First-principles data

Calculations on the (100) facet of BiIn₃Te₄ (I4/mmm, #139) (9.4 Å thick layer) with LDA yield a N(E) within ~0.2 eV of EF of 0.622 states/eV per atom.
Calculations on the neutral Pt vacancy (V_{Pt}) (next to 1 Fe, 7 Ni and 4 Pt) in Ni₅Pt₆Fe (Cmmm, #65) (36-atom cell, μi = μi(pure element)) with PET-OMat-S (machine-learned potential) yield a formation energy of 1.77 eV.
With r²SCAN, we obtain for V₂MnB₄ (Imm2, #44) a net spin moment of 0.34 μB/atom.
Calculations on Ni replacing Cu (Ni_{Cu}) (4-fold site) in Al₂Cu₉Sr₃ (C2/m, #12) (substituted fraction x = 1/18) with HSE06 yield a N(E) within ~0.4 eV of EF of 0.357 states/eV per atom.
With MACE-MPA-0+D3(BJ) (machine-learned potential), we obtain for P replacing Se (P_{Se}) in MoWS₃Se (P-3m1, #164) (substituted fraction x = 1/6) an energy of substitution of 1.02 eV.
Calculations on Au replacing Ag (Au_{Ag}) (3-fold site) in BiAg₂O₃ (Pnn2, #34) (substituted fraction x = 1/8) with LDA (remark: doubtful: it includes the strain energy of another functional's geometry) yield an energy of substitution of 0.65 eV.
Calculations on the neutral Pd vacancy (Vac_{Pd}) in Pd₂V₂C (R-3m, #166) (35-atom cell, μi = μi(pure element)) with r²SCAN yield a formation energy of 2.11 eV.
With HSE06, we obtain for the (001) facet of Rh₂Ir (I4₁/amd, #141) (5.7 Å thick layer) a work function of 5.08 eV.
Calculations on Te replacing P (Te_{P}) in Hg₂GeSiP₄ (I-4, #82) (substituted fraction x = 1/20) with r²SCAN yield a unit-cell parameter a of 5.738 Å, a c-axis lattice parameter of 10.87 Å, an average nearest-neighbor distance at the 4-coordinate dopant site of 2.776 Å and a volumetric strain based on volume per atom of 2.790 %.
Calculations on MnMg₂I₄Br₂ (C2/m, #12) with SevenNet-l3i5 (machine-learned potential) (remark: doubtful: it includes the strain energy of another functional's geometry) yield a mixing energy relative to Mg₂MnI₆ and Mg₂MnBr₆ in the P-31m structure of 7.275 meV/atom.
Calculations on a 2D sheet of Au₂SbF₈ (C2/m, #12) (1 monolayer) with HSE06+D3(BJ) (remark: doubtful: the k-mesh, or the interpolation on it, may be too coarse) yield a N(E) within ~0.2 eV of EF of 0.030 states/eV per atom.
With PBEsol, we obtain for the (100) facet of Sn₂Ga₂In₃ (C2/m, #12) (10.2 Å thick layer) an E_surf of 0.53 J/m^2.
With r²SCAN, we obtain for ordered InP₀.₅As₀.₅ (Pca2₁, #29) a cell volume per atom of 24.8 A^3/atom.
With AM05, we obtain for Pb substituting for Mg (5-fold site) in Mg5Si3 (I4/mcm) (1 in 40) a N(E) within ~0.4 eV of EF of 0.342 states/eV per atom.
With r²SCAN, we obtain for the (010) facet of WTi₅Ge₂Si₂ (Cmmm, #65) (4.4 Å thick layer) an average nearest-neighbor distance of 2.580 Å, an extent of the slab's atomic coordinates along the surface normal of 2.211 Å and a min. internuclear distance of 2.435 Å.
Calculations on a neutral Ca vacancy in Ca3Y3AgS8 (R-3m) (30-atom cell) with r²SCAN yield a net magnetic moment of the simulation cell (spin only) of 2 μB and a largest local magnetic moment (spin contribution) of 0.247 μB.
With vdW-DF3-opt1, we obtain for the (11-20) facet of Ga₂IrBa (R-3m, #166) (8.6 Å thick layer) a N(E) within ~0.2 eV of EF of 0.770 states/eV per atom.
Calculations on Ta (Im-3m, #229) with r²SCAN yield a N(E) within ~0.4 eV of EF of 1.286 states/eV per atom.
Calculations on the neutral Mn vacancy (V_{Mn}) in MnSr₂AsO₆ (I4/m, #87) (40 atoms per supercell) with HSE06 yield a calculated largest energy gap near the Fermi level of 1.038 eV, a calculated electronic gap between occupied and empty levels of 1.038 eV, a net magnetic moment of the simulation cell (spin only) of 9 μB and a largest local magnetic moment (spin contribution) of 2.768 μB.
Calculations on the (100) facet of AlNi₄Fe (C2/m, #12) (7.6 Å thick layer) with r²SCAN (remark: doubtful: it includes the strain energy of another functional's geometry) yield an E_surf of 2.42 J/m^2.
With B3LYP, we obtain for Al₈Ga₂P₄SbAs₅ (C2, #5) a calculated band-gap energy of 2.43 eV.
With v2-sregTM, we obtain for Cd replacing In (Cd_{In}) in Au₂InSb (Pm, #6) (substituted fraction x = 1/8) a N(E) within ~0.4 eV of EF of 0.403 states/eV per atom.
With r²SCAN, we obtain for the (010) facet of CuIr₂Sr₂Si₃ (Amm2, #38) (6.3 Å thick layer) a work function of 3.71 eV.
Calculations on Al substituting for In in Sc3Rh2In3 (P-62m) (1 in 9) with PBEsol yield an energy of substitution of 0.06 eV.